According to optB88-vdW//rev-vdW-DF2, the reaction Mo(CH2CHCH2)Cp(CO)2(g) + 3 H2(g) → Mo(s) + 4 C2H4(g) + 2 CO(g) (remark: this method missed its lab check, putting depositions too far uphill) has an electronic reaction energy of 2.31 eV, a reaction free energy with each gas at 1 bar (200 °C) of 0.56 eV, a reaction free energy with each gas at 1 bar (300 °C) of 0.14 eV and a reaction free energy with each gas at 1 bar (400 °C) of -0.25 eV.
According to transition-state theory on rev-vdW-DF2//r2SCAN+rVV10, methoxo(methyl)bis(methylcyclopentadienyl)hafnium adsorbed on a full inhibitor layer of butanal (bound by butanal → C4H7O* + ½ H2; 4.0 per nm²), less one molecule per cell, on bare W(110) (1.48 nm² cell, gas at 10 Pa) (remark: not checked against measurements; with estimated vibrations) has a log10 of the equilibrium fractional coverage by the intact molecule, ignoring reactions (250 °C) of -6.6.